V5S8 (C2/m), +0.5% biaxial strain in the (100) plane by MACE-MPA-0 (machine-learned potential) => volume 16.5 Å³/atom
Fe$_4$ZrHf (P$\bar{3}$m1, #164) by PBEsol+DMFT => largest paramagnetic-state d-shell local moment at long times 0.986 μB, largest equal-time local magnetic moment of any d shell 2.054 μB, ratio of the quasiparticle effective mass to the band mass 2.191
4H-Ag by DFT (PBEsol) => electronic density of states near the Fermi level (within about 0.2 eV) 0.271 states/eV per atom, mean Fermi velocity ⟨v$_F$⟩ 13.68 10⁵ m/s
Sn$_6$Cu$_3$Ag$_2$Pd (P3m1, #156) by DFT (PBEsol) => volume 19.9 Å³/atom
ZrCuLa$_3$S$_7$ (P6$_3$, #173) by DFT (PBEsol) => density 4.809 g cm⁻³, avg. NN distance r$_{NN}$ 2.443 Å, unit-cell parameter a 9.979 Å, cell parameter along the c axis 6.373 Å, average Zr-site bond length (4 nearest neighbors) 2.398 Å
NiAu2Sn4 (R-3m), on the lattice of PdAu2Sn4 by HSE12s => electronic density of states near the Fermi level (within about 0.2 eV) 0.371 states/eV per atom
LiNa$_3$B$_4$C$_4$ (P$\bar{6}$m2, #187) by DFT (PBEsol) => bulk modulus 143 GPa
TlMoOF$_2$ (P4/mmm, #123) by MS0 => electronic density of states near the Fermi level (within about 0.2 eV) 0.366 states/eV per atom, spin polarization near the Fermi level -36.59 %
VW2 (I4/mmm), on the lattice of VMn2 by TPSS => electronic density of states near the Fermi level (within about 0.2 eV) 0.385 states/eV per atom, mean Fermi velocity ⟨v$_F$⟩ 9.423 10⁵ m/s
Ga$_2$Sr (P6/mmm, #191), +3% uniaxial strain parallel to [1$\bar{1}$00] by LAK => electronic density of states near the Fermi level (within about 0.2 eV) 0.436 states/eV per atom, mean Fermi velocity ⟨v$_F$⟩ 5.494 10⁵ m/s, uniaxial stress (tension positive) 3.017 GPa
Zn$_3$CdO$_4$ (P$\bar{4}$m2, #115), -2.25% biaxial strain in (001), no Poisson relaxation by DFT (PBEsol) => energy difference ΔE with respect to the unstrained lattice 12.23 meV per atom, mean biaxial stress (tension positive) -6.797 GPa
MoTlOCl4 (C2) by PBEsol+SOC => net magnetic moment μ 0.14 μB per atom
HfRb$_2$Cl$_4$Br$_2$ (C2/m, #12), lattice parameters set to Cs$_2$HfCl$_4$Br$_2$ values by hybrid DFT (HSE06) => avg. NN distance r$_{NN}$ 2.734 Å, average Rb-site bond length (12 nearest neighbors) 3.848 Å
Zn$_4$Pt$_5$Co (P4/mmm, #123), +0.5% biaxial strain parallel to (001) by hybrid DFT (HSE06) => net magnetic moment μ 0.28 μB per atom
CoIr$_3$ (I4/mmm, #139), -1% uniaxial strain parallel to [001] by DFT (r2SCAN) (remark: doubtful) => orbital moment of the most magnetic element 0.038 μB, energy difference ΔE with respect to the unstrained lattice 1.606 meV per atom, uniaxial stress (tension positive) -3.834 GPa
Si$_5$H$_{10}$N$_2$Te$_2$ (C2/c, #15), 6 GPa by r2SCAN+rVV10 => unit-cell parameter a 10.90 Å, b 9.591 Å, cell parameter along the c axis 8.634 Å, density 3.201 g cm⁻³, avg. NN distance r$_{NN}$ 1.605 Å, average Si-site bond length (2 nearest neighbors) 1.473 Å
Ga$_5$PtU (P4/mmm, #123) by MS0 => E$_{form}$ -0.45 eV/atom
PbCo$_2$La$_2$Ge$_3$Si$_2$ (Cm, #8) by SOGGA11 (remark: doubtful: it includes the strain energy of another functional's geometry) => total energy with respect to the C2-ordered phase 4.993 meV per atom
MnGe$_2$ (P4/mmm, #123), ferromagnetic (100) sheets with alternating magnetization by TM => net magnetic moment μ 0.00 μB per atom
Pt$_2$TiS$_3$Se$_3$ (Cm, #8) by PBEsol+DMFT => largest paramagnetic-state d-shell local moment at long times 0.000 μB, largest equal-time local magnetic moment of any d shell 1.424 μB, ratio of the quasiparticle effective mass to the band mass 1.003
NiCuLuGe$_2$ (I$\bar{4}$m2, #119) by MACE-MPA-0 (machine-learned potential) => E$_{form}$ -0.55 eV/atom
GaAu$_3$Mn (P2$_1$/m, #11) by HISS => theoretical band gap 0.00 eV
Sn3S5Se (P3m1) by r2SCAN+D3(BJ) => density 4.806 g cm⁻³, avg. NN distance r$_{NN}$ 2.631 Å, unit-cell parameter a 3.607 Å, cell parameter along the c axis 18.25 Å, average Sn-site bond length (6 nearest neighbors) 2.637 Å
C$_8$H$_4$Cl$_2$N$_2$ (C2/c, #15), 4 GPa by r2SCAN-L => theoretical band gap 2.17 eV